DFT results

Crystal, Space group, Theory, Result
SrP2O6, P21/c, r2SCAN+rVV10, total (electronic + ionic) dielectric constant 7
hexagonal La2O2S, P-3m1, DD-r2SCANH with spin-orbit coupling, DD-r2SCANH minimum direct gap minus fundamental gap 0.32 eV
HfZrSiBr2, P3m1, "r2SCAN+rVV10, from the optical spectrum", ħω_p (Drude) 3.82 eV
AlInN2, Pna21, DFT-r2SCAN, dh 0.0 pC/N; minimum principal piezoelectric strain coefficient for a field along the polar axis -2.8 pC/N; maximum shear piezoelectric coefficient 7.4 pC/N; maximum thickness-shear mode (TSM) coupling k² 5.6 %
YPd2Be4, I4/mmm, DFT-PBEsol, volume 13 A^3/atom
Be2CuBS4, Pmn21, DFT-HSE06, calculated bandgap energy 3.7 eV
WBi2O6, I-42m, r2SCAN+rVV10, net magnetization 0.0 μ_B/atom
Sc2CBr2, R-3m, rev-vdW-DF2, "calculated smallest direct band-gap energy Eg,dir 1.09 eV"